Computed values

compound & space group & theory & remark & formation enthalpy [eV atom⁻¹] & experimental value \\
\hline
ordered Mg$_{0.75}$Zn$_{0.25}$S & Cm, no. 8 & r2SCAN & doubtful: it includes the strain energy of another functional's geometry & -1.48 & - \\
Pb2CdWO6 & Imm2 & LAK & doubtful: it includes the strain energy of another functional's geometry & -1.86 & - \\
ordered Sn$_{0.25}$Ge$_{0.5}$Si$_{0.25}$O$_{2}$ & Pmmm, no. 47 & PBEsol & doubtful: it includes the strain energy of another functional's geometry & -1.90 & - \\
TiCrN2 & P4/mmm & SevenNet-l3i5 (machine-learned potential) & - & -1.09 & - \\
MoReS$_{4}$ & P$\bar{6}$m2, no. 187 & MACE-MPA-0 (machine-learned potential) & doubtful: it includes the strain energy of another functional's geometry & -0.59 & - \\
LiNbO3-type ZnTiO$_{3}$ & - & LAK & doubtful: it includes the strain energy of another functional's geometry & -2.73 & ZnTiO3 (R-3): formation enthalpy -309.1 kcal/mol (298 K) \\
Au3PdSn4 & P-3m1 & revPBE & - & -0.17 & - \\
Pb$_{3}$CdSe$_{4}$ & R$\bar{3}$m, no. 166 & PET-OMat-S (machine-learned potential) & - & -0.54 & - \\
ZrHfO4 & P-4m2 & MS2 & doubtful: it includes the strain energy of another functional's geometry & -3.65 & - \\
Ti$_{3}$Mo$_{3}$CN$_{5}$ & P3m1, no. 156 & LDA & doubtful: it includes the strain energy of another functional's geometry & -1.20 & - \\
CuCo$_{3}$ & R$\bar{3}$m, no. 166 & SevenNet-0 (machine-learned potential) & - & 0.07 & - \\
In$_{2}$GaSb$_{3}$ & P3m1, no. 156 & PBEsol+D3 & doubtful: it includes the strain energy of another functional's geometry & -0.06 & - \\
La$_{5}$Si$_{3}$ & P6$_{3}$/mcm, no. 193 & PBEsol & - & -0.55 & - \\
ordered Si$_{0.125}$Ge$_{0.875}$ & Pmm2, no. 25 & LDA & - & 0.01 & - \\
PbZnSe$_{2}$ & P3m1, no. 156 & PBEsol & - & -0.44 & - \\
ordered ZrS$_{0.5}$Se$_{1.5}$ & P3m1, no. 156 & rev-vdW-DF2 & - & -1.45 & - \\
HfWCSi & R3m, no. 160 & PET-OMAD-S (machine-learned potential) & - & -0.38 & - \\
ScP$_{2}$S$_{4}$I & P4/mmm, no. 123 & r2SCAN & - & -0.50 & - \\
BaTl$_{2}$ & P6/mmm, no. 191 & PBE+D3 & - & -0.39 & - \\
ordered Ta$_{0.5}$Nb$_{0.5}$Al$_{3}$ & Cmmm, no. 65 & WC & - & -0.37 & - \\
NaLaSi$_{4}$ & Pmmm, no. 47 & PET-OMat-S (machine-learned potential) & - & -0.23 & - \\
TeSe & F$\bar{4}$3m, no. 216 & optB88-vdW & doubtful: it includes the strain energy of another functional's geometry & 0.49 & - \\
MnPtPdNi & Pmmm, no. 47 & r2SCAN & doubtful: it includes the strain energy of another functional's geometry & -0.39 & - \\
Mg$_{2}$PbSn$_{2}$S$_{5}$ & I4/mmm, no. 139 & SevenNet-0 (machine-learned potential) & - & -0.78 & - \\
GaB$_{3}$N$_{3}$Sb & Pmm2, no. 25 & PET-OMAD-S (machine-learned potential) & doubtful: it includes the strain energy of another functional's geometry & -0.17 & - \\
ordered Mo$_{0.4}$W$_{0.6}$N & P$\bar{6}$m2, no. 187 & LDA & doubtful: it includes the strain energy of another functional's geometry & -0.59 & - \\
corundum-type Mg$_{4}$Ta$_{2}$O$_{9}$ & P$\bar{3}$c1, no. 165 & SevenNet-0 (machine-learned potential) & - & -2.87 & - \\
MgCdZnO$_{3}$ & Cm, no. 8 & PBEsol & - & -1.73 & - \\
TaSi$_{2}$ & I4/mmm, no. 139 & MACE-MPA-0 (machine-learned potential) & - & -0.40 & TaSi2 (C40, P6222): formation enthalpy -28 kcal/mol \\
SnZrWS6 & P3m1 & PET-OMat-S (machine-learned potential) & doubtful: it includes the strain energy of another functional's geometry & -0.73 & - \\
Tl$_{2}$Te$_{5}$ & I4/m, no. 87 & PET-OMAD-S (machine-learned potential) & - & -0.03 & - \\
ordered Ti$_{1.5}$Zr$_{0.5}$NbN$_{3}$ & P3m1, no. 156 & PET-OMat-S (machine-learned potential) & - & -1.48 & - \\